monoclinic HfO2, pair made of a C dopant on an O site and a F dopant on an O site, charge 0, spin 1/2, on the O site with 4 Hf at a mean 2.20 Å and the O site with 3 Hf at a mean 2.08 Å, about C1 symmetry, nucleus: O with 4 Hf at 2.13 to 2.27 Å, 2.75 Å from the atom with the most spin by hybrid DFT (HSE06) (remark: this charge is never the stable one) -> ¹⁷O isotropic hyperfine coupling constant -12.9 MHz, axial component of the ¹⁷O hyperfine tensor, (A∥ − A_iso)/2 -5.63 MHz, Voronoi atomic spin population ρ 0.036 electrons, s-projected spin magnetization within the atom's PAW sphere 0.002 electrons, local p-channel spin population (PAW-sphere projection) 0.026 electrons
HfSiO4 (#141), Ge dopant on a Hf site, charge -1, spin 1/2, about C2v symmetry, nucleus: O with 1 Si at 1.63 Å, 1 Ge at 2.07 Å and 1 Hf at 2.23 Å, 2.07 Å from the atom with the most spin, mean of 2 alike by r2SCAN on HSE06 geometries (remark: this charge is never the stable one; in a test radical the isotropic part was over 25% off the all-electron value) -> ¹⁷O isotropic hyperfine coupling constant -102 MHz, axial component of the ¹⁷O hyperfine tensor, (A∥ − A_iso)/2 -12.7 MHz
quartz (SiO2) (#154), pair made of a Hf dopant on a Si site and the O self-interstitial, charge -1, spin 1/2, about C1 symmetry, nucleus: O with 2 Si at 1.59 to 1.61 Å, 2.61 Å from the atom with the most spin by hybrid DFT (HSE06) -> ¹⁷O isotropic hyperfine coupling constant -11.7 MHz, axial component of the ¹⁷O hyperfine tensor, (A∥ − A_iso)/2 -2.82 MHz, e²qQ/h for ¹⁷O -5.71 MHz, nuclear quadrupole coupling asymmetry η 0.01, Voronoi atomic spin population ρ 0.016 electrons, s-projected spin magnetization within the atom's PAW sphere 0.001 electrons
alpha-Al2O3, pair made of a Mg dopant on an Al site and an interstitial H atom, charge +2, spin 1, about C1 symmetry, nucleus: O with 4 Al at 1.87 to 2.02 Å, 2.48 Å from the atom with the most spin by PBEsol on HSE06 geometries -> ¹⁷O isotropic hyperfine coupling constant -6.26 MHz, axial component of the ¹⁷O hyperfine tensor, (A∥ − A_iso)/2 -13.7 MHz, e²qQ/h for ¹⁷O -1.26 MHz, Voronoi atomic spin population ρ 0.168 electrons
zincite (ZnO), As dopant on an O site, charge 0, spin 1/2, about Cs symmetry, nucleus: O with 4 Zn at 1.97 to 1.99 Å, 3.33 Å from the atom with the most spin, mean of 2 alike by PBEsol on HSE06 geometries -> ¹⁷O isotropic hyperfine coupling constant -12.0 MHz, axial component of the ¹⁷O hyperfine tensor, (A∥ − A_iso)/2 -6.12 MHz, e²qQ/h for ¹⁷O -0.69 MHz, Voronoi atomic spin population ρ 0.038 electrons
rutile TiO2, F dopant on an O site, charge 0, spin 1/2, about Cs symmetry, nucleus: O with 3 Ti at 1.88 to 1.98 Å, 1.98 Å from the atom with the most spin by hybrid DFT (HSE06) -> ¹⁷O isotropic hyperfine coupling constant 7.16 MHz, axial component of the ¹⁷O hyperfine tensor, (A∥ − A_iso)/2 -3.70 MHz, Voronoi atomic spin population ρ 0.020 electrons, s-projected spin magnetization within the atom's PAW sphere -0.001 electrons, local p-channel spin population (PAW-sphere projection) -0.008 electrons
Si2N2O (Cmc21), P on Si's site next to interstitial H, charge +1, spin 1/2, about C1 symmetry, nucleus: O with 1 P at 1.55 Å and 1 Si at 1.68 Å, 2.4 Å from the atom with the most spin by PBEsol on HSE06 geometries (remark: this charge is never the stable one) -> ¹⁷O isotropic hyperfine coupling constant -15.7 MHz, axial component of the ¹⁷O hyperfine tensor, (A∥ − A_iso)/2 -4.12 MHz, e²qQ/h for ¹⁷O -7.26 MHz, Voronoi atomic spin population ρ 0.026 electrons
4H-SiC (#186), pair made of an O dopant on a C site and a missing Si atom, 4H polytype, charge +1, spin 3/2, on the hexagonal site of C and the quasi-cubic site of Si, about Cs symmetry, nucleus: O with 3 Si at 1.84 Å, part of the defect, 3.52 Å from the atom with the most spin by DD-PBE0 on HSE06 geometries (remark: a state with opposed spins is lower; not HSE06's ground state) -> ¹⁷O isotropic hyperfine coupling constant -0.89 MHz, axial component of the ¹⁷O hyperfine tensor, (A∥ − A_iso)/2 -0.75 MHz, e²qQ/h for ¹⁷O 6.33 MHz, Voronoi atomic spin population ρ 0.021 electrons
cubic Y2O3 (Ia-3), N on O's site, charge +3, spin 1, about C1 symmetry, nucleus: O with 1 N at 1.26 Å and 3 Y at 2.38 to 2.65 Å, 1.26 Å from the atom with the most spin by r2SCAN on HSE06 geometries (remark: this charge is never the stable one; in a test radical the isotropic part was over 25% off the all-electron value) -> ¹⁷O isotropic hyperfine coupling constant -36.0 MHz, axial component of the ¹⁷O hyperfine tensor, (A∥ − A_iso)/2 23.7 MHz
InGaZnO4 (P2/m), Co on Ga's site, Ga and Zn ordered in rows, charge +1, spin 3/2, about Cs symmetry, nucleus: O with 1 Co at 1.86 Å, 2 Zn at 2.01 Å and 1 Ga at 2.16 Å, 1.86 Å from the atom with the most spin by PBEsol on HSE06 geometries (remark: the ground state is unsure) -> ¹⁷O isotropic hyperfine coupling constant -13.5 MHz, axial component of the ¹⁷O hyperfine tensor, (A∥ − A_iso)/2 5.40 MHz, Voronoi atomic spin population ρ 0.188 electrons
monoclinic ZrO2 (#14), Mg dopant on a Zr site, charge -1, spin 1/2, about C1 symmetry, nucleus: O with 3 Zr at 2.05 to 2.20 Å, 2.71 Å from the atom with the most spin by r2SCAN on HSE06 geometries (remark: this charge is never the stable one; in a test radical the isotropic part was over 25% off the all-electron value) -> ¹⁷O isotropic hyperfine coupling constant -13.7 MHz, axial component of the ¹⁷O hyperfine tensor, (A∥ − A_iso)/2 -10.8 MHz
HfZrO4 (Pc), interstitial N, polar orthorhombic phase, Hf and Zr in alternate (001) planes, charge -2, spin 1/2, about C1 symmetry, nucleus: O with 1 N at 2.05 Å, 3 Zr at 2.12 to 2.75 Å and 1 Hf at 2.14 Å, part of the defect, 2.05 Å from the atom with the most spin by r2SCAN on HSE06 geometries (remark: this charge is never the stable one; in a test radical the isotropic part was over 25% off the all-electron value) -> ¹⁷O isotropic hyperfine coupling constant -94.3 MHz, axial component of the ¹⁷O hyperfine tensor, (A∥ − A_iso)/2 -33.7 MHz
MgO (#225), pair made of an interstitial H atom and an interstitial H atom, charge -1, spin 1/2, about D2h symmetry, nucleus: O with 6 Mg at 2.05 to 2.19 Å and 1 H at 2.21 Å, 2.21 Å from the atom with the most spin, mean of 4 alike by PBEsol on HSE06 geometries (remark: this charge is never the stable one) -> ¹⁷O isotropic hyperfine coupling constant -53.8 MHz, axial component of the ¹⁷O hyperfine tensor, (A∥ − A_iso)/2 -7.53 MHz, e²qQ/h for ¹⁷O 0.54 MHz, Voronoi atomic spin population ρ 0.049 electrons
rutile SnO2, Fe dopant on a Sn site, charge +1, spin 3/2, about D2h symmetry, nucleus: O with 1 Fe at 1.90 Å and 2 Sn at 2.12 to 2.15 Å, 1.9 Å from the atom with the most spin, mean of 4 alike by PBEsol on HSE06 geometries (remark: the ground state is unsure) -> ¹⁷O isotropic hyperfine coupling constant -3.27 MHz, axial component of the ¹⁷O hyperfine tensor, (A∥ − A_iso)/2 4.71 MHz, e²qQ/h for ¹⁷O 6.43 MHz, Voronoi atomic spin population ρ 0.095 electrons